formula  space group  theory  result
Sc2Ni3Al  P6_3/mmc, hexagonal  r²SCAN  Drude plasma frequency 3.38 eV; rms electron group velocity at EF 3.12 ×10⁵ m/s; λ × ρ0 14.3 ×10⁻¹⁶ Ω m²; minimum unscreened plasma frequency 3.07 eV; largest principal value of ωp 3.92 eV; resistivity–mean free path product along the best axis 10.7 ×10⁻¹⁶ Ω m²
IrPdIn2  Fm-3m  r²SCAN  Drude plasma frequency 6.82 eV; rms electron group velocity at EF 7.95 ×10⁵ m/s; λ × ρ0 9.31 ×10⁻¹⁶ Ω m²
Mn2PtAu4  C2/m  r²SCAN  Drude plasma frequency 6.07 eV; rms electron group velocity at EF 8.64 ×10⁵ m/s; λ × ρ0 12.6 ×10⁻¹⁶ Ω m²; minimum unscreened plasma frequency 5.84 eV; largest principal value of ωp 6.41 eV; resistivity–mean free path product along the best axis 11.1 ×10⁻¹⁶ Ω m²
MnPd9Al2  P4/mmm, tetragonal  r²SCAN  Drude plasma frequency 4.23 eV; rms electron group velocity at EF 3.61 ×10⁵ m/s; λ × ρ0 11.6 ×10⁻¹⁶ Ω m²; minimum unscreened plasma frequency 3.77 eV; largest principal value of ωp 4.44 eV; resistivity–mean free path product along the best axis 11.0 ×10⁻¹⁶ Ω m²
MgSc4S5  I4/m, tetragonal  r²SCAN  Drude plasma frequency 4.43 eV; rms electron group velocity at EF 5.46 ×10⁵ m/s; λ × ρ0 14.8 ×10⁻¹⁶ Ω m²; minimum unscreened plasma frequency 3.86 eV; largest principal value of ωp 5.39 eV; resistivity–mean free path product along the best axis 10.9 ×10⁻¹⁶ Ω m²
Hf4In2CN  P-3m1, trigonal  r²SCAN  Drude plasma frequency 3.52 eV; rms electron group velocity at EF 4.41 ×10⁵ m/s; λ × ρ0 19.8 ×10⁻¹⁶ Ω m²; minimum unscreened plasma frequency 2.64 eV; largest principal value of ωp 3.89 eV; resistivity–mean free path product along the best axis 16.8 ×10⁻¹⁶ Ω m²
Ba2La4Bi3N2  I4/mmm  r2SCAN+rVV10  Drude plasma frequency 1.68 eV; rms electron group velocity at EF 3.40 ×10⁵ m/s; λ × ρ0 63.8 ×10⁻¹⁶ Ω m²; minimum unscreened plasma frequency 0.33 eV; largest principal value of ωp 2.05 eV; resistivity–mean free path product along the best axis 43.2 ×10⁻¹⁶ Ω m²
MoCr2Si  Ama2, orthorhombic  r²SCAN  Drude plasma frequency 3.43 eV; rms electron group velocity at EF 3.31 ×10⁵ m/s; λ × ρ0 14.3 ×10⁻¹⁶ Ω m²; minimum unscreened plasma frequency 2.73 eV; largest principal value of ωp 4.51 eV; resistivity–mean free path product along the best axis 8.49 ×10⁻¹⁶ Ω m²